Computed values

r2SCAN predicts that a neutral Se vacancy (site 3 of 6) in Cd5Hg3Se6Te2 (P1) (32-atom cell, from the pure elements) has a defect formation energy of 2.95 eV.
r2SCAN gives the neutral H interstitial (H(i)) in Ba2Bi2S5 (C2/m) (pure-element reservoirs, 36-atom supercell) a defect formation energy of 1.25 eV.
r2SCAN gives a neutral O vacancy (V(O)) (site 2 of 4) in W2ReO9 (Cmmm) (pure-element reservoirs, 24-atom supercell) a defect formation energy of 4.44 eV.
r2SCAN predicts that a neutral C vacancy (V(C)) in NaBa4CuC2O10 (I-42m) (pure-element reservoirs, 36-atom supercell) has a defect formation energy of 6.98 eV.
r2SCAN gives neutral antisite Hf on the Ti sublattice (Hf(Ti)) (next to 8 Ge and 4 Ti) in ordered Hf0.25Ti0.75Ge (Pmmm) (pure-element reservoirs, 32-atom supercell) a defect formation energy of 0.05 eV.
PBEsol gives a neutral Ir vacancy (V(Ir)) in SrTaIr2Al (I-4m2) (pure-element reservoirs, 25-atom supercell) a defect formation energy of 3.18 eV.
r2SCAN+D3(BJ) predicts that a neutral Hf vacancy (site 1 of 2) in Hf4TiS10 (P-3m1) (45-atom cell, from the pure elements) has a defect formation energy of 8.01 eV.
PET-MAD-S 1.6 (machine-learned potential) predicts that neutral antisite Zn on the Pt sublattice (Zn(Pt)) in Y2PtZn5 (P2_1/m) (pure-element reservoirs, 32-atom supercell) has a defect formation energy of 1.29 eV.
BEEF-vdW gives the neutral Li interstitial (Li(i)) in Ga2AlB5N8 (Pm) (pure-element reservoirs, 32-atom supercell) (remark: doubtful: it includes the strain energy of another functional's geometry) a defect formation energy of 3.25 eV.
r2SCAN gives a neutral Sb vacancy (V(Sb)) in HfZrSbAs (P6_3mc) (pure-element reservoirs, 32-atom supercell) a defect formation energy of 3.79 eV.
r2SCAN+D3(BJ)-ATM gives a neutral H vacancy (V(H)) (14-fold site) in Sr7H12Br2 (P-6) (pure-element reservoirs, 63-atom supercell) a defect formation energy of 1.33 eV.
SOGGA11 gives a neutral O interstitial in BaSrZn2 (P4/mmm) (32-atom cell, from the pure elements) (remark: doubtful: it includes the strain energy of another functional's geometry) a defect formation energy of -3.05 eV.
r2SCAN+D4 gives a neutral P vacancy (V(P)) (site 4 of 4) in In4P2AsSb (Pm) (pure-element reservoirs, 32-atom supercell) (remark: doubtful: it includes the strain energy of another functional's geometry) a defect formation energy of 2.53 eV.
HSE06 predicts that a neutral native Mg interstitial (Mg(i)) in MgLa5Sc2 (I4mm) (pure-element reservoirs, 32-atom supercell) (remark: doubtful: it includes the strain energy of another functional's geometry) has a defect formation energy of 1.68 eV.
r2SCAN predicts that a neutral K vacancy in CsKAgSb (Ama2) (32-atom cell, from the pure elements) has a defect formation energy of 1.54 eV.
r2SCAN gives neutral antisite P on the Al sublattice (P(Al)) (site 2 of 3) in In3Al3PSb5 (P3m1) (pure-element reservoirs, 36-atom supercell) a defect formation energy of 2.02 eV.
PET-MAD-S 1.6 (machine-learned potential) predicts that a neutral native Rh interstitial (Rh(i)) in hexagonal close-packed Rh (pure-element reservoirs, 36-atom supercell) has a defect formation energy of 6.69 eV.
SevenNet-0 (machine-learned potential) predicts that the neutral B interstitial (B(i)) in MgPt5Ga (P4/mmm) (pure-element reservoirs, 28-atom supercell) has a defect formation energy of -0.22 eV.
LAK gives a neutral Mo vacancy (V(Mo)) (next to 6 Te) in WMo3S4Se2Te2 (P3m1) (pure-element reservoirs, 36-atom supercell) (remark: doubtful: it includes the strain energy of another functional's geometry) a defect formation energy of 2.27 eV.
r2SCAN gives a neutral W vacancy (V(W)) in Ti4WAl2C3 (R3m) (pure-element reservoirs, 40-atom supercell) a defect formation energy of 2.71 eV.
PBEsol gives a neutral N interstitial in Sc3ZnO (P63/m) (30-atom cell, from the pure elements) a defect formation energy of -2.56 eV.
optPBE-vdW gives a neutral Cu vacancy in Rb2CuF5 (P4/mmm) (32-atom cell, from the pure elements) (remark: doubtful: it includes the strain energy of another functional's geometry) a defect formation energy of 6.42 eV.
r2SCAN+rVV10 predicts that the neutral B interstitial (B(i)) in WCr3 (P4/mmm) (W-rich limit, 32-atom supercell) (remark: doubtful: it includes the strain energy of another functional's geometry) has a defect formation energy of 1.53 eV.
LDA predicts that a neutral native Tl interstitial (Tl(i)) in AgTlS (Pnma) (pure-element reservoirs, 24-atom supercell) (remark: doubtful: it includes the strain energy of another functional's geometry) has a defect formation energy of 0.67 eV.